{"compound": "Cd5S2Se2Te", "space_group": "I-4m2", "system": "(100) surface plane, 6.5 Å thin film", "method": "HSEsol", "electron affinity [eV]": 3.89}
{"compound": "AsGaInN", "space_group": "R3m", "system": "(11-20) surface plane, 3.7 Å thin film", "method": "DFT (PBE)", "electron affinity [eV]": 3.95}